Measurements on Pt3Pu (Pm-3m) find a formation enthalpy of -219 kJ/mol (298 K, Knudsen effusion mass spectrometry). Within DFT-r2SCAN, Pt3Pu in No. 221 is found to have an energy of formation of -0.9 eV per atom.
TlAgCdSe2 in Pnma was studied in r²SCAN+rVV10, where its energy of formation equals -0.4 eV per atom.
GaBS3 in No. 9 was studied in r²SCANh, where its energy of formation equals -0.6 eV per atom.
VMnSiO4 in No. 74 was studied in r²SCAN+U, where its energy of formation equals -2.5 eV per atom.
Within DFT-r2SCAN, CuFeF6 in P2/c is found to have an energy of formation of -2.2 eV per atom.
Within r²SCAN+U, Ni2BeF9 in No. 1 is found to have an energy of formation of -2.1 eV per atom.
lithium tetrafluoroaluminate in No. 216 was studied in DFT-HSE06, where its energy of formation equals -3.5 eV per atom.
Within DFT-PBE, Si9H in No. 164 is found to have an energy of formation of 0.0 eV per atom.
Mn5B2P in I4/mcm was studied in DFT-r2SCAN, where its energy of formation equals -0.4 eV per atom.
Within r²SCAN+U+rVV10, MoGaO3 in No. 148 is found to have an energy of formation of -2.1 eV per atom.
In experiments on CsI (Pm-3m), the formation enthalpy is -337 kJ/mol (298 K). Within DFT-PBE, rock-salt cesium iodide is found to have an energy of formation of -1.6 eV per atom.
Within DFT-r2SCAN, ScPd2 in I4/mmm is found to have an energy of formation of -0.8 eV per atom.